Task: estimate the DFT-r2SCAN result for Cu self-diffusion along the Σ13 (510)[001] symmetric tilt grain boundary in fcc Cu (remark: this method missed its lab check).
Answer: energy barrier for copper-vacancy migration parallel to [001] 0.32 eV, energy barrier for copper-vacancy migration parallel to [1-50] 1.20 eV and activation energy for Cu self-interstitial migration along [001] 0.20 eV